## shorted metal-ferroelectric-metal structure of Pca2_1 Hf0.5Zr0.5O2(001) with Ti-terminated TiN(111) as top and bottom electrodes, 8 cation planes thick, ordered alloy, rock-salt TiN strained to fit the film, abrupt single-domain model, polarization counted from cubic fluorite, with Ti in place of all the outermost cations at its top interface, polarized away from the top interface, planes counted from the interface that the polarization points away from
r²SCAN+rVV10 results
remark: not checked against measurements; the film became distorted at an interface
out-of-plane polar displacement of cations relative to anions in cation layer 2: 0.20 angstrom
out-of-plane polar displacement of cations relative to anions in cation layer 3: 0.24 angstrom
out-of-plane polar displacement of cations relative to anions in cation layer 4: 0.24 angstrom
out-of-plane polar displacement of cations relative to anions in cation layer 5: 0.24 angstrom
out-of-plane polar displacement of cations relative to anions in cation layer 6: 0.24 angstrom
out-of-plane polar displacement of cations relative to anions in cation layer 7: 0.16 angstrom

## MFM capacitor at V = 0 (film: Pca21 Hf0.5Zr0.5O2 (001), both electrodes: W (110)), 10 cation planes thick, ordered alloy, bcc W strained to fit the film, abrupt single-domain model, polarization counted from cubic fluorite, planes counted from the interface that the polarization points away from
r²SCAN+rVV10 results
remark: not checked against measurements
out-of-plane polar displacement of cations relative to anions in cation layer 2: 0.29 angstrom
out-of-plane polar displacement of cations relative to anions in cation layer 3: 0.30 angstrom
out-of-plane polar displacement of cations relative to anions in cation layer 4: 0.30 angstrom
out-of-plane polar displacement of cations relative to anions in cation layer 5: 0.30 angstrom
out-of-plane polar displacement of cations relative to anions in cation layer 6: 0.30 angstrom
out-of-plane polar displacement of cations relative to anions in cation layer 7: 0.31 angstrom

## a shorted capacitor of polar (Pca21) Hf0.5Zr0.5O2 (001) between Mo(110) electrodes, 8 cation planes thick, ordered alloy, bcc Mo strained to fit the film, abrupt single-domain model, polarization counted from cubic fluorite, with 1/6 O added for each outermost cation at its top interface, polarized toward the top interface, planes counted from the interface that the polarization points away from
r²SCAN+rVV10 results
remark: not checked against measurements
out-of-plane polar displacement of cations relative to anions in cation layer 2: 0.27 angstrom
out-of-plane polar displacement of cations relative to anions in cation layer 3: 0.29 angstrom
out-of-plane polar displacement of cations relative to anions in cation layer 4: 0.29 angstrom
out-of-plane polar displacement of cations relative to anions in cation layer 5: 0.29 angstrom
out-of-plane polar displacement of cations relative to anions in cation layer 6: 0.30 angstrom
out-of-plane polar displacement of cations relative to anions in cation layer 7: 0.30 angstrom